First-principles data

MnSnO4 (Pnc2)
functional: r2SCAN+rVV10
E_f: -1.9 eV/atom

RbY3Te5 (C2/m)
functional: HSE06
calculated bandgap energy: 1.6 eV

ScNiSn (Pnma)
functional: GGA-PBE
E_f: -0.6 eV/atom

AgVF7 (C2/m)
functional: r2SCAN+U
E_f: -2.3 eV/atom

Li4PbO4 (lithium orthoplumbate) (P-43m)
functional: DD-r2SCANH with spin-orbit coupling
bandgap difference (lowest direct − fundamental, DD-r2SCANH): 0.00 eV

Li7O2N (P63/mmc)
functional: HSE06
calculated min. direct gap: 3.88 eV

AgBiCr2O6 (R3)
functional: r²SCAN
maximum local moment m_max: 1.98 Bohr magnetons
μ_0M_s: 0.42 T
unsigned degree of spin polarisation at E_F: 100 %
lowest energy among non-FM spin configurations, referenced to FM: 39 meV per magnetic atom

Sc6BeP2 (P-62m)
functional: r²SCAN
ρ: 3.31 g cm⁻³
energy of cohesion: 4.63 eV/atom
DOS at the Fermi level: 0.418 per eV per atom

BaAc2Ge2O8 (R-3m)
functional: r²SCAN
ρ: 7.45 g cm⁻³
formation energy ΔE_cp relative to the most competing phases: 13 meV/atom
energy of cohesion: 5.92 eV/atom

KCaN (P4/nmm)
functional: r²SCAN
average volume per atom: 21 Å3/atom

lanthanum orthoferrite (LaFeO3)
functional: HSE06
maximum local moment m_max: 3.97 Bohr magnetons
μ_0M_s: 0.00 T
lowest energy among non-FM spin configurations, referenced to FM: -215 meV per magnetic atom
experiment: ordered moment = 4.6 μB (for Fe), saturation magnetisation = 0.00829 T (orthoferrite (perovskite), 298 K, weak net moment of canted antiferromagnet)

LiBiBr6 (R-3)
functional: r2SCAN+rVV10
ρ: 4.98 g cm⁻³
formation energy ΔE_cp relative to the most competing phases: 186 meV/atom
energy of cohesion: 2.29 eV/atom